Q: What does LDA on r²SCAN+rVV10 geometries give for anatase TiO2 (101) (bulk I41/amd, free-standing slab, 6 cation layers) (2 × 1 lateral supercell, no passivation, Dy_Ti ×2 and V_O ×1 per 39 Å² cell, dopants in the outermost cation plane) (remark: not checked against measurements)?
A: The solution energy (taking up bixbyite Dy2O3 and giving off rutile TiO2) is 0.760 eV per Dy and the change on doping in the vacuum-level step (face near the dopants minus far face) is -1.18 eV.